Calculated properties

Task: estimate the HSE06 ΔSCF on r2SCAN+rVV10 geometries result for a C atom (in a molecule with no bond to the surface; bonded to H and 2 N) of intact adsorbed imidazole on amorphous SiO₂ surface with Si-CH₃ species at an areal density of 4.1 nm⁻² (surface coverage 0.69 nm⁻²) (remark: not checked against measurements; one small patch, and a learned potential made the glass).
Answer: core-level C 1s binding-energy shift (relative to C bonded to H and 2 N in gaseous imidazole) -1.41 eV

Task: estimate the PBEsol ΔSCF on r2SCAN+rVV10 geometries result for a C atom (in C9H24NO3Si, which has no bond to the surface; bonded to 2 H, N and C) of reacted (3-aminopropyl)triethoxysilane (turned into C9H24NO3Si (with H from the slab, with no bond to the surface)) on Ru(0001), with a full layer of H in fcc hollows (coverage 0.63 per nm²) (remark: not checked against measurements; other products may be lower; the hole is probably overscreened in this small cell).
Answer: core-level C 1s binding-energy shift (relative to C bonded to 2 H, N and C in gaseous APTES, after adding the adsorbate-free surface's work function) 1.31 eV

Q: What does r2SCAN ΔSCF on r2SCAN+rVV10 geometries give for a C atom (in C3H7Cl2Si; bonded to 2 H, C and Si) of reacted Si(nPr)Cl3 (split into C3H7Cl2Si (on O) and Cl (on Hf)) on amorphous HfO₂ with a surface OH density of 6.7 nm⁻² (surface coverage 0.84 nm⁻²) (remark: not checked against measurements; one small patch, and a learned potential made the glass; other products may be lower)?
A: The core-level C 1s binding-energy shift (relative to C bonded to 2 H, C and Si in gaseous Si(nPr)Cl3) is -1.72 eV, the initial-state part of the C 1s shift (relative to C bonded to 2 H, C and Si in gaseous Si(nPr)Cl3) is -0.90 eV and the final-state (screening) part of the C 1s shift (relative to C bonded to 2 H, C and Si in gaseous Si(nPr)Cl3) is -0.82 eV.

Task: estimate the PBEsol ΔSCF on r2SCAN+rVV10 geometries result for a C atom (bonded to H, 2 C and Mo, and to 2 Mo of the surface) of intact adsorbed Mo(C6H6)2 on clean Mo(110) (surface coverage 0.89 nm⁻²) (remark: not checked against measurements; partly dissociated, with a bond stretched by over 18%; at best metastable, as a reacted form is lower).
Answer: core-level C 1s binding-energy shift (relative to C bonded to H, 2 C and Mo in gaseous Mo(C6H6)2, after adding the adsorbate-free surface's work function) -0.28 eV

Q: What does PBEsol ΔSCF on r2SCAN+rVV10 geometries give for a C atom (in CH3; bonded to 3 H, and to Si of the surface) of reacted Pt(MeCp)Me3 (split into C8H13Pt (on Si) and CH3 (on Si)) on Si(100)-p(2×2) (clean, buckled dimers) (surface coverage 0.85 nm⁻²) (remark: not checked against measurements; other products may be lower)?
A: The core-level C 1s binding-energy shift (relative to C bonded to 3 H and Pt in gaseous Pt(MeCp)Me3) is -0.36 eV.

Task: estimate the HSE06 ΔSCF on r2SCAN+rVV10 geometries result for a C atom (in C4H10Ga; bonded to 2 H, C and Ga, and to Al of the surface) of reacted GaEt3 (split into C4H10Ga (on Al and O) and C2H5 (on Al)) on bare (0001) surface of α-Al₂O₃ (surface coverage 0.73 nm⁻²) (remark: not checked against measurements; other products may be lower).
Answer: core-level C 1s binding-energy shift (relative to C bonded to 2 H, C and Ga in gaseous GaEt3) 0.07 eV